Calculated properties

| compound | case | functional | remark | minimum segregation energy over all sites, relative to the most stable bulk Ir site (negative if bound) [eV] |
|---|---|---|---|---|
| Al solute at the Σ9 (221)[1-10] STGB in fcc Ir | solute coverage 1.13 atoms/nm² | GGA-PBEsol | the same calculation in r2SCAN missed its lab check | -0.13 |